Computed values

| Formula | Space group | System | Method | Remark | Result |
|---|---|---|---|---|---|
| InSbSeTe2 | - | neutral V_Te defect (next to 3 In) in a sheet, 35-atom cell | PBEsol+D3 | doubtful | electron affinity χ 4.36 eV |
| Co2HfSi2 | I4/mmm | Cu_Co defect, 1 in 10 | DFT-r2SCAN | - | DOS near E_F (about ±0.4 eV) 0.519 states/eV per atom |